* AlN(10-10), with one NH2 on each top Al and one H on each top N, after adsorbing 8.6 HCl per nm², 0.93 nm² cell: r2SCAN+rVV10 (remark: a rebuilt layer, which a real surface needn't reach; from a provisional projection) pre-modification mean ICOHP of the back bonds to Al that survive, at surface N that becomes bonded to 1 added H -5.67 eV, final-state average ICOHP of the unbroken back bonds to Al of surface N atoms having 1 added H neighbors -5.53 eV